Simulation summary

| Formula | System | Theory | Average distance between the defect P atom and 4 neighboring O atoms [angstrom] | net μ$_{spin}$ [Bohr magnetons] |
|---|---|---|---|---|
| quartz-type germanium dioxide | phosphorus at the germanium position, charge +1, C2 symmetry | r2SCAN | 1.542 | 0 |